Computed values

Hf$_3$ScN$_4$ [Pm$\bar{3}$m] by LAK (remark: doubtful: it includes the strain energy of another functional's geometry) -> formation energy per atom -1.92 eV/atom
Ba$_3$Hf$_3$Al$_2$P$_2$ [P$\bar{4}$m2] by DFT (PBE) (remark: doubtful) -> formation energy per atom -0.01 eV/atom